DFT results

Formula, Symmetry, Case, lab value, Functional, Remark, Result
Al4TeSe3At4, P1, -, -, r²SCAN+D3(BJ), doubtful, average electron effective mass 0.41 m_e
Mg3Cu3S4Te2, P3m1, pressurized to 4 GPa, -, MS-PBEl, -, mean density of states in a window of roughly ±0.4 eV centred on EF 0.532 states/eV per atom
zirconium tin sulfide (ZrSn2S6), R-3, -, -, r²SCAN+D3(BJ), -, lattice parameter along the a axis 6.368 Å; lattice parameter c 17.87 Å; ρ 4.136 g/cm3; mean NN distance 2.568 Å
In2B3N5, I-4m2, pressurized to 2 GPa, -, SCAN, -, calculated electronic band gap 0.89 eV
Al5N2SbP2, Cm, -, -, HSE06, -, mean density of states in a window of roughly ±0.4 eV centred on EF 0.070 states/eV per atom
Ga3BiSe4Te2, Cm, on the lattice of BiSb3Se4Te2, -, r²SCAN+rVV10, -, lowest ω_opt(Γ) (< 0 if imaginary) 31.25 cm⁻¹
Ti6PdIn intermetallic, Pm-3, -, -, HISS, -, calculated electronic band gap 0.00 eV
VWCN, Amm2, -, -, r2SCAN, -, mean atomic volume 9.6 A^3/atom
CoTeI, Pmmn, pressurized to 2 GPa, -, r²SCAN+rVV10, -, mean atomic volume 24.6 A^3/atom
zirconium titanium nickel silicide (ZrTi2Ni3Si3), P3m1, -, -, r2SCAN, doubtful, low-frequency dielectric constant 25.3
InB3N4, P-43m, pressurized to 6 GPa, -, r2SCAN, -, mean atomic volume 7.9 A^3/atom
Ba2SrY intermetallic, Cmmm, -, -, rSCAN, doubtful: it includes the strain energy of another functional's geometry, ΔEf 0.18 eV atom⁻¹
Pb7Sn3 intermetallic, C2/m, (001)-plane biaxial strain: -2%, -, PBEsol, -, lowest ω_opt(Γ) (< 0 if imaginary) 24.89 cm⁻¹
8H-SiC, -, pressurized to 2.5 GPa, "SiC (6H, P63mc) at ambient pressure: thermal conductivity 490 W/(m K) (single crystal, in the basal plane, 300 K, high purity), thermal conductivity 273 W/(m K) (single crystal, along c, 300 K, semi-insulating); SiC (phase not stated) at ambient pressure: thermal conductivity 4.9 W/(cm K) (300 K)", PET-OMat-S (machine-learned potential), -, mean κ_lat (T = 300 K) 338.7 W/m·K; κL perpendicular to c at 300 K 386.8 W/m·K; lattice contribution to the c-axis thermal conductivity at 300 K 242.6 W/m·K; mean κ_lat of the monoisotopic crystal at T = 300 K 381.9 W/m·K
PbCl4, C2/c, -, -, LDA (VWN), -, calculated electronic band gap 1.62 eV
MgZnSi2P4, I-4, -, -, PBEsol, -, calculated electronic band gap 1.19 eV
MgBi2F12, P-1, -, -, HSE06+D3(BJ), -, isotropic shear modulus μ (Hill approximation) 15.58 GPa; Young's modulus (Voigt–Reuss–Hill average) 36.81 GPa; VRH Poisson's ratio 0.181
GaAs, P42/mnm, +3.6% biaxial strain in the (001) plane, -, GFN1-xTB (tight binding), -, lowest ω_opt(Γ) (< 0 if imaginary) 33.54 cm⁻¹
calcium platinum selenide (CaPtSe6), P-1, with the lattice vectors of BaPtSe6, -, TASK, -, calculated min. direct gap 1.205 eV
AlSCl, R3m, -, -, PET-OMat-S+D3(BJ) (machine-learned potential), -, mean atomic volume 23.2 A^3/atom
filled β-cristobalite-type CsTaN2, -, -, -, HSE06, -, lowest ω_opt(Γ) (< 0 if imaginary) -82.71 cm⁻¹
Mg3Pt2Cu, Cmmm, -, -, PET-OMat-S (machine-learned potential), -, bulk modulus B 99 GPa
CaMnRhP2, I-4m2, -0.5% uniaxial strain along [100], -, HSE06, without LO-TO splitting, maximum zone-center phonon frequency (no LO-TO splitting) 407 cm⁻¹
potassium palladium platinum telluride (K2PdPt2Te4), Fmmm, -, -, PBEsol, -, highest zone-center phonon frequency of the computed cell 214.3 cm⁻¹